Calculated properties

When the dissociation of adsorbed SiN into adsorbed N and Si on Al/Sc-terminated Al3Sc(111) is calculated with RPBE//rev-vdW-DF2 (remark: not checked against measurements), the ΔE of reaction with adsorbates at infinite separation is -0.18 eV.
When the reaction Ru(Me-amd)(CO)* → Ru(Me-amd)* + CO* on Ru(0001) (Me-amd: N,N'-dimethylacetamidinate) is calculated with RPBE//rev-vdW-DF2 (remark: this method puts whole depositions too far uphill), the ΔE of reaction with adsorbates at infinite separation is 0.23 eV.
When the reaction AlBr* → Al* + Br* on Al-terminated Al3Ti(110) is calculated with RPBE//rev-vdW-DF2 (remark: this method puts whole depositions too far uphill), the ΔE of reaction with adsorbates at infinite separation is 0.27 eV.
When RhF6_ads + AlH3_ads → RhF5_ads + AlH3F_ads over Rh(111) is calculated with r2SCAN+rVV10//rev-vdW-DF2 (remark: this method puts whole depositions too far uphill; the energy of spin polarization is rev-vdW-DF2's; the slab's lower magnetic state isn't used), the ΔE of reaction with adsorbates at infinite separation is -3.89 eV.
When the reaction Ta(NH2)Cl5* → Ta(HCl)(NH)Cl4* on N-terminated ε-TaN(10-11) is calculated with RPBE//rev-vdW-DF2 (remark: this method puts whole depositions too far uphill), the ΔE of reaction with adsorbates at infinite separation is 0.92 eV.
When the reaction CH3* + H* → CH4(g) (recombinative desorption) at the two atoms of the upper terrace's last dimer (Si-CH3 and Ge-H) on otherwise clean silicon (001) surface with (2×1) terraces separated by rebonded SB steps (4.73 nm² cell) is calculated with r2SCAN+rVV10 (remark: not checked against measurements; a structure isn't fully relaxed; other bonds change too; the steps were kept buckled, though a level form with spins is lower in some methods), the net reaction energy to the desorbed, separated products is 1.35 eV and the energy cost of desorbing the gaseous product from the surface is -0.01 eV.
We ran r2SCAN+rVV10//rev-vdW-DF2 on the reaction MoO2Cl2* + SiH3* → MoO2Cl* + SiH3Cl* on Mo(111) (remark: this method puts whole depositions too far uphill) and found that its ΔE of reaction with adsorbates at infinite separation is 1.63 eV.
We ran optB88-vdW//rev-vdW-DF2 on the reaction Cu(acac)* → Cu* + acac* on Al-terminated θ-CuAl2(001) (acac: acetylacetonate) (remark: this method puts whole depositions too far uphill; the surface itself rearranges) and found that its ΔE of reaction with adsorbates at infinite separation is -0.21 eV.
When the reaction [C4H9S]* + Ru(dmbd)(CO)3 → [C4H9S]Ru(dmbd)(CO)2* + CO (Ru(dmbd)(CO)3 = tricarbonyl(2,3-dimethylbutadiene)ruthenium) at a full inhibitor layer of butanethiol (bound by BuSH → C4H9S* + ½ H2; 6.1 per nm²), less one molecule per cell, on bare Cu(111) (1.48 nm² cell) is calculated with r2SCAN+rVV10 (remark: not checked against measurements; a spectator ligand has slipped on or left its metal), the reaction energy to the adsorbed products, relative to the separated reactants is 2.38 eV and the reaction energy from the separated reactants to the separated products is 2.26 eV.
When the etch step (*Si)GeHF2 → *SiF + GeHF(g) (GeHF leaving) on Si(111) with a full layer of H, one on each top Si atom (1.15 nm² cell) is calculated with RPBE//r2SCAN+rVV10 (remark: r2SCAN+rVV10 missed its lab check on desorption), the energy change of reaction through to fully separated products is 0.58 eV.
When the reaction NH3* + Cl* → NH2* + HCl* on Al/Ir-terminated IrAl(110) is calculated with optB88-vdW//rev-vdW-DF2 (remark: not checked against measurements), the ΔE of reaction with adsorbates at infinite separation is 1.09 eV.
When the reaction MoOF4 → MoF4* + O* (with further changes of bonds) on bare C54-TiSi2(001) (1.57 nm² cell) is calculated with optB88-vdW//r2SCAN+rVV10 (remark: not checked against measurements; a structure isn't fully relaxed; other bonds change too; the slab has a lower form), the reaction energy to the adsorbed products, relative to the separated reactants is -4.57 eV.